Simulation summary

formula	symmetry	case	theory	remark	result
hexagonal GaAlSe2	#187	-	rev-vdW-DF2	-	lowest optical phonon at the zone centre (negative if imaginary) 18.83 cm⁻¹
monoclinic Na2CaHfTe4	#10	+2% biaxial strain in the (010) plane	HSE06 hybrid DFT	-	volume 31.6 Å³/atom
monoclinic MgCo2AsP	#8	-	TM	doubtful: it includes the strain energy of another functional's geometry	energy relative to the I4mm order -0.303 meV/atom
SiH3BrClF	Pnma	-	r2SCAN+D3(BJ)	-	density 2.147 g/cm³; mean distance to the nearest neighbour 1.689 Å; lattice constant a 9.657 Å; lattice constant b 6.857 Å; lattice constant c 7.730 Å; mean distance from the Si site to its 3 nearest neighbours 1.474 Å
orthorhombic Cr2S2ClI	#25	-	rev-vdW-DF2	-	largest spin moment on one atom 2.922 μB
tetragonal NbAg	#129	-	r2SCAN meta-GGA	-	density 9.307 g/cm³; mean distance to the nearest neighbour 2.791 Å; lattice constant a 3.425 Å; lattice constant c 6.107 Å; mean distance from the Ag site to its 14 nearest neighbours 3.057 Å
trigonal Li2ReCl6	#162	on the lattice of Li2ReBr6	PBEsol+SOC	-	largest spin moment on one atom 2.225 μB; largest orbital moment on one atom, in size 0.086 μB
orthorhombic CdHgSSe	#46	-	PET-OMat-S (machine-learned potential)	-	transverse speed of sound in a polycrystal 1.583 km/s; elastic Debye temperature 173.6 K
rhombohedral C6H18B3Cl6N3Ge3	#161	-	r2SCAN+D3(BJ)	-	volume 13.0 Å³/atom
cubic YScZnIn	#215	-	r2SCAN meta-GGA	-	energy of formation -0.49 eV/atom
monoclinic SbS2	#12	-	r2SCAN+D3(BJ)	-	hole mass (harmonic mean over directions) 0.499 m_e
tetragonal SiGeS4	#82	-2% biaxial strain in the (100) plane	SCAN	-	hole mass (harmonic mean over directions) 1.142 m_e